Simulation summary

We ran DFT (PBEsol) on rhombohedral BaF2I2Sr (11-20) (R-3m, No. 166) (d_slab = 6.4 Å) and found that its ionization energy is 5.47 eV.